When the (100) surface plane of PdPtTi2Si2 (Pmn21) (thickness t = 7.6 Å) is calculated with revTPSS, the work function is 4.48 eV. We ran PBE on the (101) surface plane of CuAl2-type NiZr2 (thickness t = 10.2 Å) and found that its work function is 3.53 eV. We ran PBEsol on a (001)-oriented slab of TiGe2 (approx. thickness 11 Å, Mo instead of the outermost Ti) and found that its work function is 4.56 eV. In the lab, VO2 (P21/c) shows a work function of 4.81 eV. When the (100) surface of VO2(B) (C2/m) (11.5 Å film) is calculated with PBE, the work function is 4.61 eV. When the (110) surface of LiMg2Pt (Fm-3m) (11.3 Å film) is calculated with LDA, the work function is 4.01 eV. When the (0001) surface plane of SnCu3 (P63/mmc) (thickness t = 8.6 Å) is calculated with PBE, the work function is 4.41 eV. We ran PBEsol on the neutral selenium vacancy (VSe) in a sheet of HfSeTe (36-site supercell) (remark: doubtful) and found that its work function is 4.57 eV. When the (001) surface plane of PdSi (P213) (thickness t = 7.3 Å) is calculated with PBEsol, the work function is 4.67 eV. When a sheet of NiSBr (Pmmn) (1 layer) is calculated with optB88-vdW, the work function is 5.50 eV. When a (10-10) film of TaN (about 8 Å thick, with W for the outermost Ta) is calculated with HSE06 (remark: doubtful: this k-mesh is coarse for a metal), the work function is 4.53 eV. We ran PBE on the (110) surface plane of Mo2TaNb (Fm-3m) (thickness t = 9.0 Å) and found that its work function is 4.49 eV. We ran LDA on the (100) surface plane of ε-Ti2N (thickness t = 12.4 Å) and found that its work function is 3.46 eV. Experimentally, NiSi (Pnma) has a work function of 4.82 eV. We ran r2SCAN on the (001) surface plane of B20 NiSi (thickness t = 4.5 Å) and found that its work function is 4.82 eV. We ran optB88-vdW on the (110) surface of WPt (P4/mmm) (11.6 Å film) and found that its work function is 4.94 eV. When the (111) surface plane of SrCa3 (Pm-3m) (thickness t = 12.9 Å) is calculated with LDA, the work function is 1.66 eV. When a two-dimensional (2D) nanosheet of In2AsBi (P4mm) (2-layer slab) is calculated with PBEsol+D3 (remark: doubtful), the work function is 4.17 eV. In the lab, TiN (Fm-3m) shows a work function of 3.75 eV. When the (001) surface plane of δ-TiN (thickness t = 4.2 Å) is calculated with LDA, the work function is 3.07 eV. We ran PBEsol on the (100) surface plane of RuTiO4 (Cmmm) (thickness t = 12.9 Å) and found that its work function is 5.81 eV. When the (100) surface plane of CoFeCaP2 (I-4m2) (thickness t = 5.7 Å) is calculated with PBE (remark: doubtful), the work function is 4.02 eV. We ran PBEsol on the (100) surface plane of D022 Pd3Nb (thickness t = 3.9 Å) and found that its work function is 4.95 eV. When the (001) surface plane of PdWSi (Pnma) (thickness t = 14.9 Å) is calculated with PBE, the work function is 4.63 eV. We ran PBE on a (010)-oriented slab of Al3Ag (~12 Å thick ({110} of the parent cubic lattice), outermost Ag replaced by Co) and found that its work function is 4.23 eV. We ran PBE on the (100) surface plane of CoZrH3 (Cmcm) (thickness t = 7.1 Å) and found that its work function is 3.72 eV. When the (001) surface plane of ScB12 (Fm-3m) (thickness t = 7.4 Å) is calculated with PW91, the work function is 5.26 eV.